First-principles data

compound, space group, system, theory, mean transverse strain [%]
Al5C3N, P6_3mc, -0.5% strain applied along the [11-20] axis, r2SCAN, 0.107
CaPd2Sn, R-3m, +1.5% strain applied along the [1-100] axis, r2SCAN, -0.551
Mg3Zn2Se5, I-4m2, +3% strain applied along the [110] axis, r2SCAN, -1.141
Sn2PbSi, P-6m2, -2% strain applied along the [0001] axis, r2SCAN, 0.490